First-principles data

A surface Ru atom (bonded to H, 6 Al and 4 Ru, and to C of the adsorbate; 0.2 Å above the adsorbate-free surface's top heavy atom; one of 2 alike) beside intact adsorbed (benzene)(1,3-cyclohexadiene)ruthenium on pristine RuAl (110) facet (surface concentration Γ = 1.00 nm⁻²) was studied in PBEsol ΔSCF on r2SCAN+rVV10 geometries (remark: its lab check passed, but had no case like this; partly dissociated, with a bond stretched by over 18%; at best metastable, as a reacted form is lower), where its Ru 3d5/2 CLS relative to the substrate component equals 0.26 eV.